RhPt in I41/amd, #141, neutral platinum-on-rhodium antisite, 32 atoms per supercell by DFT (PBEsol) => average DOS within approximately ±0.4 eV of the Fermi level 1.556 states/eV per atom
Ta3TiRu2Rh2Co4Al4 in Fmm2, #42 by r2SCAN meta-GGA => net spin moment 0.31 μB/atom
ordered Zr0.75Ti0.25Se0.5Te1.5 in P2/m, #10, freestanding sheet, layer count 1 by MVS => average DOS within approximately ±0.2 eV of the Fermi level 0.216 states/eV per atom
MgGeO3 (magnesium metagermanate) in Cm, #8 by DFT-LDA (remark: doubtful: it includes the strain energy of another functional's geometry) => heat of formation -2.28 eV/atom; vs expt.: MgGeO3 (phase not stated): formation enthalpy = -1208.3 kJ/mol, or -2.5046 eV/atom (298 K)
YAu in P21/m, #11 by DFT (PBEsol) => density 10.30 g cm⁻³, avg. NN distance rNN 2.975 Å, mean interatomic distance between gold and its 2 nearest neighbouring atoms 2.970 Å
NaCl-type gallium monotelluride, (001) surface plane, slab thickness = 17.4 Å by vdW-DF-cx => average DOS within approximately ±0.2 eV of the Fermi level 0.391 states/eV per atom
Ag6Mo2O7F3Cl in P3m1, neutral F vacancy, 38-atom cell, from the pure elements by rMS-RPBEl (remark: doubtful: it includes the strain energy of another functional's geometry) => defect formation enthalpy ΔHf 3.91 eV
Ge3C2 in I-4m2, #119, indium-for-germanium substitution (site 1 of 4), 8.33% In-doped by r2SCAN meta-GGA => lattice parameter a 3.368 Å, cell parameter along the c axis 24.82 Å, ⟨d⟩ from the doped site to its 4 NNs 2.191 Å, ΔV_atom/V_atom 2.745 %
Sr4IrAu in P4/mmm, #123, (101) surface plane, slab thickness = 4.2 Å by HSE06 hybrid DFT (remark: doubtful: it includes the strain energy of another functional's geometry) => surface energy σ 0.39 J/m2
TiMn2Al in Fm-3m, #225, neutral titanium-on-aluminum antisite, 32-atom cell, chemical potentials of the pure elements by r2SCAN+rVV10 (remark: doubtful) => defect formation enthalpy ΔHf 0.80 eV
ordered Sc0.75In0.125Ga0.125N in C2, #5 by HSE06 hybrid DFT => computed energy band gap 1.95 eV
YTeBr in Pmmn, #59, freestanding sheet, 2-layer slab by HSE06+D3 => avg. NN distance rNN 2.888 Å, distance between the outermost atomic planes 14.36 Å, average interlayer distance d 8.225 Å
CaCdPb in P-62m, #189 by DFT-LDA (remark: doubtful: it includes the strain energy of another functional's geometry) => heat of formation -0.47 eV/atom
Y5Ag2In in I4/mcm, #140, mercury-for-indium substitution, 1/4 substitution by SOGGA => average DOS within approximately ±0.4 eV of the Fermi level 1.283 states/eV per atom
Cs3PS3 in R3m, #160, neutral cesium vacancy, 28-atom cell, chemical potentials of the pure elements by PBEsol+D3 (remark: doubtful: it includes the strain energy of another functional's geometry) => defect formation enthalpy ΔHf 2.63 eV
ordered ScPtGa1.5Al0.5 in Cm, #8, (010) surface plane, slab thickness = 10.5 Å by SevenNet-0 (machine-learned potential) => surface energy σ 1.06 J/m2
Sr8PtBi5 in I-4, #82, neutral bismuth vacancy (site 1 of 2), 28-atom cell, chemical potentials of the pure elements by PET-MAD-S 1.6 (machine-learned potential) => defect formation enthalpy ΔHf 1.34 eV
Sr3Ir4Sn4 in I-42m, #121, neutral tin vacancy, 33-atom cell, chemical potentials of the pure elements by MACE-MPA-0 (machine-learned potential) => defect formation enthalpy ΔHf 2.35 eV
CdO (cadmium monoxide), slab cut parallel to the (110) plane, thickness ≈ 11 Å, Mg substituted for the outermost Cd by DFT (PBEsol) => avg. NN distance rNN 2.111 Å, distance between the outermost atomic planes 8.501 Å, nearest-neighbour distance from a substitution site to the rest of the slab 1.979 Å
Na4InBr5 in I4/m, #87, (110) surface plane, slab thickness = 13.5 Å by DFT (PBEsol) => valence band maximum below the vacuum level 4.26 eV
V6Fe7 in R-3m, (10-11) surface, 11.8 Å film by r2SCAN+rVV10 (remark: doubtful: it includes the strain energy of another functional's geometry) => surface energy σ 2.79 J/m2
YSc2Pd4In in R-3m, neutral Y-on-In antisite, 32-atom cell by r2SCAN+rVV10 => average DOS within approximately ±0.4 eV of the Fermi level 0.570 states/eV per atom
Y6Au5Sn in Cmmm, #65, neutral tin-on-gold antisite (site 2 of 3), 36-atom cell, chemical potentials of the pure elements by HSE06 hybrid DFT (remark: doubtful: it includes the strain energy of another functional's geometry) => defect formation enthalpy ΔHf 0.47 eV
MnAlTe4 in P2/m, #10, freestanding sheet, layer count 1 by HSE06 hybrid DFT => largest atomic spin magnetic moment 3.797 μB